With r2SCAN+rVV10, we obtain for monoclinic CrTc9As19Te in Pm, monoclinic a shear modulus G of 88 GPa and an elastic modulus (E) of 218 GPa. With r2SCAN, we obtain for Al7Si4As7 in P3m1 a formation energy per atom of -0.5 eV per atom. Calculations on trigonal AlTe3 in P-3m1, trigonal with r2SCAN+D4 yield a layer exfoliation energy of 12.1 meV/Å². With r2SCAN, we obtain for tetragonal RbFe12Co14Ga4 in P4/mmm, tetragonal a V/N of 14 Å³ per atom. Calculations on the (-111) facet of triclinic Mg2CrN3 in P-1, triclinic with r2SCAN yield a surface formation energy of 0.8 J m⁻². With r2SCAN, we obtain for tetragonal PaPd6Bi in P4/mmm, tetragonal a magnetic moment per atom of 0.0 μB/atom. Calculations on AgHfF7 in P21 with r2SCAN+rVV10 yield a computed bandgap of 0.9 eV. With r2SCAN, we obtain for rhombohedral bismuth oxide in R-3, rhombohedral a shear modulus G of 16 GPa and an elastic modulus (E) of 41 GPa. As measured, Bi2O3 (β (tetragonal)) has a Young's modulus of 90 GPa (490 nm film on fused quartz, (021) oriented, nanoindentation). Calculations on monoclinic CaYGaGeO6 in P21, monoclinic with DD-r2SCANH with spin-orbit coupling yield a computed bandgap of 6.4 eV. Calculations on a He interstitial defect (He_i) in hexagonal Hf3GaC2 in P63/mmc, hexagonal with r2SCAN yield a binding energy (BE) of one additional He atom of -1.81 eV, a relaxation volume of one He interstitial of 5.4 Å³ and a change in the cell's net magnetic moment due to a single helium interstitial of 0.00 μB. With r2SCAN, we obtain for the (100) facet of tetragonal lithium calcium phosphate in I-4, tetragonal an E_vac − E_VBM of 7.6 eV. Calculations on hexagonal Tc3C2 in P-6m2, hexagonal with r2SCAN yield a shear modulus G of 232 GPa and an elastic modulus (E) of 577 GPa.